Calculated properties

| compound | case | theory | remark | net number of Si atoms deposited per unit area per cycle at 100 °C [atoms/nm²] | net number of Ti atoms deposited per unit area per cycle at 100 °C [atoms/nm²] | net number of Si atoms deposited per unit area per cycle at 200 °C [atoms/nm²] | net number of Ti atoms deposited per unit area per cycle at 200 °C [atoms/nm²] | net number of Si atoms deposited per unit area per cycle at 300 °C [atoms/nm²] | net number of Ti atoms deposited per unit area per cycle at 300 °C [atoms/nm²] |
|---|---|---|---|---|---|---|---|---|---|
| thermal ALD of TiSi2 on Si-terminated C54-TiSi2(111) from Ti(N(CH3)2)4, then Si2Cl6, then H2 | doses: 10 Pa for 2 s then 100 Pa for 10 s then 100 Pa for 10 s, with 5 s purges | a mean-field microkinetic model on RPBE//rev-vdW-DF2 (worse than guessing on published processes) | this model missed its lab check; growth from the precursor alone may be false; the model has no sink for the precursor's carbon, so any that stays limits growth; saturation is unsure, as dense layers rebuild the surface; no growth of TiSi2; that may be false, as this functional puts deposition too far uphill | 0.00 | 0.00 | 0.00 | 0.00 | 0.00 | 0.00 |